{"compound": "AgCuCl2", "space_group": "No. 166", "method": "GGA-PBEsol", "volume [Å³/atom]": 17.7}